When a neutral Ir vacancy (V$_\text{Ir}$) in orthorhombic IrIn$_3$ (space group Pnma, #62) (Ir-rich growth conditions) is calculated with r²SCAN, the defect formation energy is 1.37 eV.
When a S vacancy (V$_\text{S}$) in triclinic ordered Sb$_2$Se$_{0.75}$S$_{2.25}$ (space group P$\bar{1}$, #2) (2i position, fractional coordinates 0.48, 0.81, 0.21) is calculated with r2SCAN+rVV10 with HSE06 band edges (remark: further charges may be stable), the ZPL energy for hole capture by the 0 charge state is 0.86 eV, the reorganisation energy λ for hole capture by a centre of charge 0 is 0.64 eV, the mean phonon energy ħω for hole capture at q = 0 is 8 meV, the lower bound on the HR factor for hole capture at charge 0 is 83.5 and the classical activation barrier to radiationless hole capture at a centre of charge 0 is 0.02 eV.
When a half-Heusler TiPtSn(100) slab (TiSn-terminated, with Pt beneath, from the bulk band edges) is calculated with r²SCAN, the ionization energy is 4.54 eV.
We ran r²SCAN on the (100) surface of triclinic Pr$_2$SiO$_4$(CN$_2$) (space group P$\bar{1}$, #2) (N-terminated, with Pr beneath, from the bulk band edges) (remark: 4f levels left out) and found that its ionization energy is 5.30 eV.